DFT results

Q: What does PBEsol ΔSCF on r2SCAN+rVV10 geometries give for a C atom (in C2H5; bonded to 2 H and C, and to Ge of the surface) of reacted ZnEt2 (split into C2H5ClZn (with Cl from the slab, on Cl) and C2H5 (on Ge)) on Si₀.₅Ge₀.₅(100)-(2×1):Cl with one Cl per dimer atom (coverage 0.82 × 10¹⁴ cm⁻²) (remark: its lab check passed, but had no case like this; one random arrangement of the alloy; other products may be lower)?
A: The core-level C 1s binding energy (from the vacuum level of the adsorbate-free surface, calibrated to one measured line) is 289.49 eV.

Task: estimate the DFT (r2SCAN) result for decohesion at a (111) layer of molybdenum atoms substituting for cobalt in CoSi₂ (cobalt disilicide) in Fm3̄m, #225 (fluorite-type structure, 2.05 Mo per nm² (1 per 4 primitive surface cells), charge-neutral cell, cleaved between atomic planes 1.53 Å apart, Si-terminated on both sides) (remark: not checked against measurements).
Answer: change in the relaxed work of separation per Mo atom (its segregation energy from the crystal to the new surface, negative if it embrittles) -0.93 eV, relative change in the relaxed work of separation (from the pure crystal's) -9.1 % and relaxed work of separation (both faces together) 3.05 J/m²

Task: estimate the hybrid DFT (HSE06) result for Ga vacancy near the pseudomorphic In₀.₅Ga₀.₅As/InP(001) interface (2.3 Å from interface 1 on the In₀.₅Ga₀.₅As side, site with 4 As neighbors) (remark: one site in one model; one charge is only metastable; the defect moves or rebonds away from this site; not converged with the cell's size; this method missed its lab check; includes rebonding).
Answer: vertical level above valence band of In0.5Ga0.5As (charge +1 to 0) 0.96 eV, relaxation energy after the vertical transition (charge +1 to 0) 0.30 eV, vertical level above valence band of In0.5Ga0.5As (charge 0 to +1) 0.42 eV, relaxation energy after the vertical transition (charge 0 to +1) 0.25 eV and mass-weighted displacement ΔQ between the charge states (+1/0) 6.7 amu^½ Å

Task: estimate the HSE06 on r2SCAN geometries result for P replacing C at a full screw dislocation in SiC (silicon carbide) in F4̄3m, #216 (Burgers vector 1/2⟨110⟩, line along ⟨110⟩, core structure: glide set, reconstructed with a double period, one defect per 12.3 Å of line) (remark: not checked against measurements).
Answer: most stable charge state (at the core, Fermi level at mid-gap) 1 e and most stable charge state (in the bulk, Fermi level at mid-gap) 1 e